With r2SCAN, we obtain for GaAl3Sb3As (Pmm2) (+1.5% biaxial strain in the (100) plane, other dimensions held) a lowest Γ-point phonon frequency excluding acoustic modes (imaginary reported as negative) of 66.42 cm-1.
With r2SCAN, we obtain for FrScSe2 (P63/mmc) a formation enthalpy of -1.8 eV atom⁻¹.
Calculations on SnPt2S4Se2 (P3m1) (+3% strain along [1-100], no Poisson relaxation) with DD-PBE0 yield a calculated E_g^dir of 1.289 eV.
With PBEsol, we obtain for Pd3RhCo6 (Amm2) an excess enthalpy over a mechanical mixture of I4/mmm Rh2Co3 and I4/mmm Pd2Co3 of 18.32 meV atom⁻¹, a Poisson's ratio (Voigt–Reuss–Hill average) of 0.307, a longitudinal wave velocity of the polycrystalline aggregate of 5.814 km s⁻¹, a v_t (polycrystal) of 3.066 km s⁻¹ and a Debye characteristic temperature from elastic data of 444.1 K.